Sn4TiSe10 in No. 164, H_{i}^×, 45-atom cell, from the pure elements by optB88-vdW (remark: doubtful: it includes the strain energy of another functional's geometry) -> E_form 0.67 eV
Ni5Pt3Fe4 in No. 6, V_{Fe}^× (next to 2 Fe, 6 Ni and 4 Pt), 24-atom cell, from the pure elements by PET-OMat-S (machine-learned potential) -> E_form 1.55 eV
Al3Co2RhHf3 in No. 157, V_{Al}^×, 27-atom cell, from the pure elements by r2SCAN meta-GGA -> E_form 2.50 eV
Ag3GeS4 in No. 121, V_{Ge}^×, 32-atom cell, from the pure elements by DFT (PBEsol) -> E_form 4.04 eV
CoFeP4 in No. 10, V_{Fe}^×, 24-atom cell, from the pure elements by WC (remark: doubtful: it includes the strain energy of another functional's geometry) -> E_form 3.36 eV
RbHg2InTe4 in I222, neutral In interstitial, 32-atom cell, from the pure elements by DFT (PBEsol) (remark: doubtful) -> E_form 0.42 eV
SnIn3 in No. 123, V_{Sn}^×, 32-atom cell, In-rich by DFT-LDA (remark: doubtful) -> E_form 0.39 eV
ReZrS4, V_{S}^× (site 2 of 3) in a sheet, 36-atom cell, from the pure elements by HSE06 hybrid DFT (remark: doubtful: it includes the strain energy of another functional's geometry) -> E_form 2.56 eV